At the DFT (PBE) level, NbTaV<sub>2</sub>O<sub>8</sub> (Immm, orthorhombic) (uniaxially strained by -0.8% along [001]) shows a lattice constant a of 6.059 angstrom, a b lattice parameter of 6.617 angstrom, a unit-cell edge length c of 6.679 angstrom, a density of 6.247 g cm⁻³, a mean distance to the closest neighbouring atom of 2.000 angstrom and a shortest V nearest-neighbour distance of 1.995 angstrom.
According to PW91, Sn<sub>2</sub>Ni<sub>3</sub>Ag<sub>2</sub> (C2/m, monoclinic) (-3.6% biaxial strain parallel to (001)) has an electronic density of states near the Fermi level (within about 0.2 eV) of 0.605 states/eV per atom.
At the DFT (PBEsol) level, IrNbSi<sub>2</sub> (P2<sub>1</sub>/m, monoclinic) (under 6 GPa pressure) shows an electronic density of states near the Fermi level (within about 0.2 eV) of 0.522 states/eV per atom.
According to DFT (PBEsol), a two-dimensional structure of HfS<sub>2</sub> (-1.5% in-plane biaxial strain) has a theoretical band gap of 0.87 eV.